DFT results

r²SCAN run on LaSc5Zn4 [P4/mmm] finished: 3d orbital population per Zn atom (occupied states) = 9.9, occupied Zn 3d band center relative to the Fermi level = -7.21 eV
r²SCAN run on NbMo14Al [Cmmm] finished: plasma frequency ωp = 4.70 eV, √⟨v_F²⟩ = 4.69 ×10⁵ m/s, ρ·λ = 11.5 ×10⁻¹⁶ Ω m², minimum plasma frequency = 4.06 eV, maximum Drude plasma frequency = 5.04 eV, product of bulk resistivity and mean free path (ρ0λ) along the optimal axis = 9.78 ×10⁻¹⁶ Ω m²
r²SCAN+rVV10 run on CdSnSbAs [I212121] finished: D(EF) = 0.002 per eV per atom
r²SCAN run on Ba2Pd2Ag [Immm] finished: D(EF) = 0.38 per eV per atom
r²SCAN run on La8Co4In [C2/m] finished: ΔHf = -0.06 eV atom⁻¹
r²SCAN run on La6Mg23Sb [Fm-3m] finished: elastic stiffness C11 = 60.6 GPa, elastic stiffness C12 = 29.0 GPa, elastic stiffness C44 = 29.5 GPa
r²SCAN shifted to the HSE06 gap run on Cs3Y3PuO8 [R-3m] finished: absorption threshold for vertical transitions at α = 1 μm⁻¹ = 3.37 eV, calculated E_onset − Eg = 0.18 eV, absorption threshold for vertical transitions at α = 10 μm⁻¹ = 5.92 eV, direct contribution to the absorption coefficient at 589 nm = 0.00 per μm, photovoltaic efficiency limit of a 0.5 μm film from direct optical transitions = 1.3 %
r²SCAN run on ZnTeO3 [Pnma] finished: effective mass of electrons = 1.10 m_0
r²SCAN run on Ag2AuF [R3m] finished: density of states at the Fermi level with spin-orbit coupling = 0.16 per eV per atom
r²SCAN+rVV10 run on UBrCl2 [Cmcm] finished: cell volume per atom = 25.6 Å³/atom
r²SCAN+U shifted to the HSE06 gap run on Co2OF3 [Cmcm] finished: calculated E_onset − Eg = 0.22 eV, absorption threshold for vertical transitions at α = 10 μm⁻¹ = 2.64 eV, direct contribution to the absorption coefficient at 589 nm = 0.00 per μm, photovoltaic efficiency limit of a 0.5 μm film from direct optical transitions = 10.3 %
r²SCAN run on La2Nb2O5S2 [I4/mmm] finished: La-site Vzz = 3.53 ×10²¹ V/m², La-site field-gradient asymmetry parameter = 0.00, La quadrupolar coupling constant CQ (absolute value) = 17.6 MHz, maximum lanthanum nuclear quadrupole resonance (NQR) frequency = 3.77 MHz, Nb-site Vzz = 3.87 ×10²¹ V/m², Nb-site field-gradient asymmetry parameter = 0.00
r²SCAN run on BiZrO4 [Cmmm] finished: ρ × λ (worst axis) = 148 ×10⁻¹⁶ Ω m²
r²SCAN run on V2CrMn3 [P4/mmm] finished: magnetic moment at the V site = -2.10 μ_B, magnetic moment at the Cr site = -2.98 μ_B
r²SCAN+U run on CdCoF6 [R-3] finished: energy above hull (E_hull) = 0.0 meV per atom, calculated density = 4.74 g/cm^3
r²SCAN run on La3Zn2Al9 [Immm] finished: elastic stiffness C11 = 147 GPa, elastic stiffness C12 = 49.0 GPa, elastic stiffness C13 = 35.2 GPa, elastic stiffness C22 = 121 GPa, elastic stiffness C23 = 51.4 GPa, elastic stiffness C33 = 128 GPa
r²SCAN run on YCo2As2 [P4/nmm] finished: bare Drude plasma energy = 4.04 eV, lowest unscreened intraband plasma energy over electric-field directions = 2.67 eV, energy of the lowest-lying plasmon = 18.70 eV, total solar absorptance of an opaque surface = 49 %, T_lum (film thickness 10 nm) = 30 %, width of the hyperbolic region = 0.00 eV
r²SCAN + spin-orbit coupling run on KIF [I4/mmm] finished: hole-band spin splitting = 0.00 meV, valence-band spin-splitting constant = 0.00 eV Å, conduction-electron spin splitting = 0.00 meV, conduction band spin splitting parameter αc = 0.00 eV Å
r²SCAN run on Ta2V3Cr [R-3m] finished: total magnetic moment per atom = 0.00 μB per atom
r²SCAN run on Ag2HfS3 [Cmce] finished: ΔHf = -0.96 eV atom⁻¹
r²SCAN+rVV10 run on Cu3Pd3Te8 [R-3m] finished: ΔHf = -0.19 eV atom⁻¹
r²SCAN run on Sr6Pd2PtN [P21/c] finished: calculated band gap in the presence of spin-orbit coupling = 0.00 eV
r²SCAN run on Rb3Sr2SbO6 [C2/m] finished: energy above hull (E_hull) = 0.0 meV per atom, cohesive energy (E_coh) = 4.24 eV atom⁻¹, calculated density = 5.09 g/cm^3, E_form (SOC) = -2.119 eV atom⁻¹
HSE06 run on La4SnTe3 [I4/mmm] finished: calculated band gap in the presence of spin-orbit coupling = 0.00 eV
r²SCAN run on CoGaSn [F-43m] finished: D(EF) = 0.64 per eV per atom
r²SCAN+rVV10 run on NaLiB2N2H10 [P-1] finished: energy above hull (E_hull) = 35 meV per atom, cohesive energy (E_coh) = 3.46 eV atom⁻¹, calculated density = 1.13 g/cm^3
r²SCAN+rVV10 run on AlPSe4 [P222] finished: density-of-states mass of conduction electrons = 4.5 m_0, CB effective density of states at room temperature = 2.4e+20 cm⁻³, gap to the next-higher conduction band = 0.10 eV, mh = 1.5 m_0, density-of-states mass md* for holes = 1.5 m_0, VB effective density of states at room temperature = 4.4e+19 cm⁻³
r²SCAN run on Ti4Mo3Ir [Pmmm] finished: plasma frequency ωp = 5.99 eV, √⟨v_F²⟩ = 4.32 ×10⁵ m/s, ρ·λ = 6.66 ×10⁻¹⁶ Ω m², minimum plasma frequency = 4.91 eV, maximum Drude plasma frequency = 7.25 eV, product of bulk resistivity and mean free path (ρ0λ) along the optimal axis = 4.50 ×10⁻¹⁶ Ω m²
r²SCAN run on Ni4Zn [R-3m] finished: ρ × λ (worst axis) = 13.5 ×10⁻¹⁶ Ω m²
r²SCAN+rVV10 run on Rb3GeS3 [C2/m] finished: cell volume per atom = 30.6 Å³/atom
r²SCAN + spin-orbit coupling run on CuGaP2Cl4 [Ccce] finished: hole-band spin splitting = 0.00 meV, valence-band spin-splitting constant = 0.00 eV Å, conduction-electron spin splitting = 0.00 meV, conduction band spin splitting parameter αc = 0.00 eV Å
r²SCAN run on Na3ScRh2O6 [C2/m] finished: energy above hull (E_hull) = 7 meV per atom, cohesive energy (E_coh) = 4.86 eV atom⁻¹, calculated density = 5.25 g/cm^3